crystal, space group, system, theory, remark, result
bond-breaking step that turns adsorbed CH₃N into adsorbed CH₂N plus hydrogen adatom on Hf/N-terminated HfN(100), -, -, RPBE//rev-vdW-DF2, not checked against measurements; the program warned about an electronic state, reaction energy for separately adsorbed reactants and products 0.16 eV
an isolated pair of neutral Mg and Cu atoms, -, "lowest electronic state found, relative to the separate atoms", scalar-relativistic CCSD(T), not checked against measurements, interaction potential at an internuclear distance of 1.6 Å 3.805 eV; interaction potential at an internuclear distance of 1.8 Å 1.194 eV; interaction potential at an internuclear distance of 2 Å -0.061 eV; interaction potential at an internuclear distance of 2.2 Å -0.600 eV
alpha-GeTe, -, "Mn-for-Ge substitution, μ_i = μ_i(pure element) for every species", HSE, a hybrid suits this metal reservoir poorly; not checked against measurements, defect formation energy at mid-gap -1.55 eV; preferred defect charge q with the electron chemical potential at mid-gap 0.00 e; defect formation energy at the valence band maximum (q = 0) -1.55 eV
amorphous HfO₂ with 6.7 OH/nm², -, "(cyclopentadienyl)tris(dimethylamido)hafnium adsorbed on a full inhibitor layer of butanoic acid (bound by nPrCOOH + OH* → C4H7O2* + H2O; 5.0 per nm²), less one molecule per cell,, 1.19 nm² surface unit cell", transition-state theory on optB88-vdW//r2SCAN+rVV10, not checked against measurements; one patch of a glass that a learned potential made; with estimated vibrations, Arrhenius E_a for molecular desorption at 250 °C 1.15 eV; log10 k_des (k_des in s⁻¹) for desorption of the intact molecule at 150 °C 5.4; log10 k_des (k_des in s⁻¹) for desorption of the intact molecule at 250 °C 8.1; log10 k_des (k_des in s⁻¹) for desorption of the intact molecule at 350 °C 9.8
wurtzite GaN, "P6₃mc, hexagonal", "O interstitial, q = +1, 1 unpaired spin, defect density 1e20 cm⁻³, RTA at 300 K without phonon-carrier scattering", PBEsol (partly with r2SCAN force constants) + T-matrix and Boltzmann transport, "the same calculation in r2SCAN missed its lab check on dopants that give free carriers; the defect's scattering is probably a little low; leaves out scattering by the defect's spin or reorientation; from a small supercell, whose images affect the defect strongly", upper cutoff frequency for 50% of the cumulative phonon thermal conductivity 2.0 THz; MFP at the 50% point of the phonon thermal conductivity accumulation function 800 nm
an O vacancy near the interface of SiO2 on Si(001) (model 2), -, "0.3 Å into the amorphous SiO2 from interface 1, total charge +1, reaction: among the atoms of Si-H-Si, a step that breaks Si-H and forms Si-Si and O-H", r²SCAN, one path at one site in one model; a more direct path may be much lower; not checked against measurements, energy barrier from the initial state to the transition state 2.49 eV; reverse barrier 1.53 eV
hydroxyl-terminated hexagonal La₂O₃(0001) with a surface OH density of 10.0 nm⁻², -, "reaction O-H* + HfCl4 → O-HfCl3* + HCl (first ligand exchange), surface cell area 1.20 nm²", r2SCAN+rVV10, other bonds change too, "zero-point energy correction to the adsorption energy before reaction 0.06 eV; ZPE contribution to the overall reaction energy, with reactants and products both at infinite separation -0.08 eV"
the reaction TiCl4* + Si* → TiCl3* + SiCl* on Si-terminated C54-TiSi2(111) precovered with 8.8 Si per nm², -, 1.36 nm² cell, RPBE//rev-vdW-DF2, "the barrier may be too low, as DFT didn't follow the whole path; DFT didn't follow the whole path", E_a relative to separately adsorbed reactants 0.43 eV